DFT results

[r²SCAN0] ordered LiTa₀.₅Nb₀.₅O₃ (space group R3) (remark: doubtful: it includes the strain energy of another functional's geometry): energy of mixing from LiNbO3 and LiTaO3 in the R3c structure = 2.028 meV/atom